Computed values

| compound | symmetry | theory | result |
|---|---|---|---|
| Nb2 Ta5 | I4/mmm | DFT (r2SCAN) | Ta 5d electron count per atom (filled states) 4.0; DOS-weighted average of E − E_F over occupied Ta 5d states -1.71 eV; Nb 4d electron count per atom (filled states) 4.3; DOS-weighted average of E − E_F over occupied Nb 4d states -1.66 eV |
| Fe6 In1 Y12 | Im-3 | DFT (r2SCAN) | G 28.7 GPa; Young's modulus E 73.1 GPa; transverse contraction ratio 0.27; mass density 5.29 g cm⁻³; bulk modulus (K) 53.8 GPa; universal elastic anisotropy index 0.06 |
| ZrMnGe2 | P4/nmm | DFT (r2SCAN) | Zr 4d electron count per atom (filled states) 3.2; DOS-weighted average of E − E_F over occupied Zr 4d states -2.60 eV; Mn 3d electron count per atom (filled states) 5.6; DOS-weighted average of E − E_F over occupied Mn 3d states -3.44 eV; Ge 4s electron count per atom (filled states) 1.4; DOS-weighted average of E − E_F over occupied Ge 4s states -8.98 eV |
| Au1 Ti1 V2 | P42/mmc | DFT (r2SCAN) | absorptive part of the interband relative permittivity at 3 eV 16; absorptive part of the interband relative permittivity at 5 eV 7.0 |
| Ga1 Ni2 Zn1 | Fm-3m | DFT (r2SCAN) | mean Ni Bader volume 12.0 Å³; mean Zn Bader volume 10.9 Å³; mean Ga Bader volume 12.0 Å³ |
| Sr2Rh12Ge7 | P-6 | DFT (r2SCAN) | bulk modulus B 168 GPa |
| Rb2 S7 Sb4 | P21/c | r²SCAN+rVV10 | E_f -0.66 eV atom⁻¹ |
| Bi2 Ni3 Se2 | R-3m | DFT (r2SCAN) | reflectance at 450 nm 57 %; reflectance at 550 nm 59 %; reflectance at 633 nm 57 %; reflectance at 650 nm 57 % |
| Dy1 In2 Ni1 | Cmcm | DFT (r2SCAN) | In 5p electron count per atom (filled states) 2.3; DOS-weighted average of E − E_F over occupied In 5p states -2.87 eV |
| K3MoN3 | Cmcm | DFT (r2SCAN) | G 27.4 GPa; Young's modulus E 70.1 GPa; transverse contraction ratio 0.28; mass density 3.07 g cm⁻³; bulk modulus (K) 52.4 GPa; universal elastic anisotropy index 0.40 |
| F3 Tl1 | Im-3 | DFT (r2SCAN) | mean Tl Bader volume 15.1 Å³; mean F Bader volume 16.7 Å³ |
| Pt1 Rh1 | C2/m | DFT (r2SCAN) | mean net atomic charge of Rh from Bader analysis 0.17 e; mean net atomic charge of Pt from Bader analysis -0.17 e |